First-principles data

Compound; Space group; Case; Method; Mean atomic volume [Å3/atom]
Ga2Al2P3Sb; R3m; -; MS-B86bl; 23
Sb6SeS5; P1; at 0.5 gigapascals; rev-vdW-DF2; 26